{"compound": "intermetallic TiW", "space_group": "Cmmm, No. 65", "method": "revPBE", "remark": "doubtful: it includes the strain energy of another functional's geometry", "ΔE (vs. P4/mmm phase) [meV per atom]": -151.1}
{"compound": "strontium zirconium titanium oxide Sr2ZrTiO6", "space_group": "I4/m, No. 87", "method": "r²SCAN", "remark": "doubtful: it includes the strain energy of another functional's geometry", "ΔE (vs. P4/mmm phase) [meV per atom]": -23.55}
{"compound": "barium tin titanium oxide Ba2SnTiO6", "space_group": "Fm-3m, No. 225", "method": "rigid-ion Morse (force field)", "ΔE (vs. P4/mmm phase) [meV per atom]": -6.86}
{"compound": "magnesium zinc oxide MgZnO2", "space_group": "R-3m, No. 166", "method": "LDA", "ΔE (vs. P4/mmm phase) [meV per atom]": 4.41}
{"compound": "intermetallic PbBi", "space_group": "Pm-3m, No. 221", "method": "WC", "remark": "doubtful: it includes the strain energy of another functional's geometry", "ΔE (vs. P4/mmm phase) [meV per atom]": 2.91}
{"compound": "intermetallic NiFe", "space_group": "Pm-3m, No. 221", "method": "PW91", "remark": "doubtful: it includes the strain energy of another functional's geometry", "ΔE (vs. P4/mmm phase) [meV per atom]": 144.1}
{"compound": "intermetallic NiPd", "space_group": "R-3m, No. 166", "method": "LDA", "remark": "doubtful: the k-mesh, or the interpolation on it, may be too coarse", "ΔE (vs. P4/mmm phase) [meV per atom]": 36.78}
{"compound": "Ba2ZrTiO6", "space_group": "P4mm", "method": "SevenNet-0 (machine-learned potential)", "ΔE (vs. P4/mmm phase) [meV per atom]": 0.01}
{"compound": "NbTiO4", "space_group": "Cmmm", "method": "MACE-MPA-0 (machine-learned potential)", "ΔE (vs. P4/mmm phase) [meV per atom]": -189.2}
{"compound": "ThCr2Si2-type BaPd2As2", "system": "initial structure: I4/mmm", "method": "PBE", "remark": "doubtful: it includes the strain energy of another functional's geometry", "ΔE (vs. P4/mmm phase) [meV per atom]": 9.34}
{"compound": "AlIn", "space_group": "Pm-3m", "method": "PET-OMat-S (machine-learned potential)", "ΔE (vs. P4/mmm phase) [meV per atom]": 51.31}
{"compound": "lead zirconium titanium oxide Pb2ZrTiO6", "space_group": "R3m, No. 160", "method": "PBEsol", "ΔE (vs. P4/mmm phase) [meV per atom]": -35.48}
{"compound": "strontium lead titanium oxide Sr2PbTiO6", "space_group": "I4/m, No. 87", "method": "rSCAN", "remark": "doubtful: it includes the strain energy of another functional's geometry", "ΔE (vs. P4/mmm phase) [meV per atom]": -74.64}
{"compound": "L11 CoPt", "method": "PBEsol", "ΔE (vs. P4/mmm phase) [meV per atom]": 55.58, "ν (Hill average)": 0.288, "longitudinal wave velocity of the polycrystalline aggregate [km/s]": 5.138, "transverse elastic wave velocity in the polycrystal [km/s]": 2.805, "θD from the mean sound velocity [K]": 395.4}
{"compound": "AgIn", "space_group": "R-3m", "method": "PBEsol+SOC", "remark": "doubtful: it includes the strain energy of another functional's geometry", "ΔE (vs. P4/mmm phase) [meV per atom]": 4.94}
{"compound": "cubic ScPb2TaO6", "space_group": "Fm-3m", "method": "PBEsol", "ΔE (vs. P4/mmm phase) [meV per atom]": -21.45}
{"compound": "zinc-blende InSb", "space_group": "F-43m, No. 216", "method": "r²SCAN", "ΔE (vs. P4/mmm phase) [meV per atom]": -392.7}
{"compound": "barium strontium titanium oxide BaSrTi2O6", "space_group": "Fm-3m, No. 225", "method": "PBE", "ΔE (vs. P4/mmm phase) [meV per atom]": 6.61}
{"compound": "barium calcium zirconium oxide BaCaZr2O6", "space_group": "Imm2, No. 44", "method": "SevenNet-l3i5 (machine-learned potential)", "ΔE (vs. P4/mmm phase) [meV per atom]": -56.15}
{"compound": "strontium hafnium manganese oxide Sr2HfMnO6", "space_group": "I4/m, No. 87", "method": "AM05", "remark": "doubtful: it includes the strain energy of another functional's geometry", "ΔE (vs. P4/mmm phase) [meV per atom]": -63.83}
{"compound": "cadmium mercury selenide CdHgSe2", "space_group": "P4/mmm, No. 123", "system": "initial space group Amm2", "method": "SevenNet-l3i5 (machine-learned potential)", "ΔE (vs. P4/mmm phase) [meV per atom]": 0.00}
{"compound": "intermetallic PbSn", "space_group": "R-3m, No. 166", "system": "initial structure: R3m", "method": "r²SCAN+rVV10", "ΔE (vs. P4/mmm phase) [meV per atom]": -0.85}
{"compound": "lead tin titanium oxide Pb2SnTiO6", "space_group": "Fm-3m, No. 225", "method": "PBEsol+U", "remark": "doubtful: it includes the strain energy of another functional's geometry", "ΔE (vs. P4/mmm phase) [meV per atom]": -17.59}
{"compound": "InAs", "space_group": "Cmcm", "method": "LDA", "remark": "doubtful: it includes the strain energy of another functional's geometry", "ΔE (vs. P4/mmm phase) [meV per atom]": -196.3}
{"compound": "barium zirconium hafnium oxide Ba2ZrHfO6", "space_group": "P4/mmm, No. 123", "system": "initial structure: P4mm", "method": "vdW-DF-cx", "remark": "doubtful: it includes the strain energy of another functional's geometry", "ΔE (vs. P4/mmm phase) [meV per atom]": -0.28}
{"compound": "cerium zirconium oxide Ce3ZrO8", "space_group": "C2/c, No. 15", "method": "PBE+U", "ΔE (vs. P4/mmm phase) [meV per atom]": -19.69}
{"compound": "lead zirconium tin oxide Pb2ZrSnO6", "space_group": "R3m, No. 160", "method": "LDA", "remark": "doubtful: it includes the strain energy of another functional's geometry", "ΔE (vs. P4/mmm phase) [meV per atom]": -49.96}
{"compound": "Ca2ZrTiO6", "space_group": "Fm-3m", "method": "revPBE", "remark": "doubtful: it includes the strain energy of another functional's geometry", "ΔE (vs. P4/mmm phase) [meV per atom]": -14.74}
{"compound": "lead tin hafnium oxide Pb2SnHfO6", "space_group": "R3m, No. 160", "method": "SCAN", "remark": "doubtful: it includes the strain energy of another functional's geometry", "ΔE (vs. P4/mmm phase) [meV per atom]": -40.62}